isobutene adsorbed on hydroxylated α-Al2O3(0001), with 15.3 bridging OH per nm², coverage 0.73 per nm², intact
functional: ωB97M-V//r²SCAN+rVV10
remark: not checked against measurements
adsorption energy, defined as E(adsorbate/surface) − E(surface) − E(free adsorbate): -0.54 eV

amorphous InGaZnO4 (cooled at 3 K/ps), O atom (bonded to 2 In and 1 Ga; 3.13 Å from the defect) at an O vacancy (charge 0; the missing O was bonded to 1 Ga and 3 Zn; nearest metals Ga at 1.6 Å, Zn at 1.8 Å, Zn at 1.8 Å, Zn at 3.1 Å and Ga at 3.4 Å)
functional: DFT (r2SCAN)
remark: not checked against measurements; a learned potential made the glass; with the core hole its sign may differ
O 1s binding energy shift in the initial-state approximation, relative to the O mean in the pristine film: -0.50 eV
ΔE_B(O 1s, initial state) with respect to the same site in the defect-free cell: -0.14 eV